Simulation summary

Task: estimate the DFT-HSE06 result for a bismuth atom occupying a niobium lattice site (Bi_Nb) (7-fold site) in Nb5Se4 in I4/m (1 out of 15).
Answer: N(E) within ~0.4 eV of EF 0.402 states/eV per atom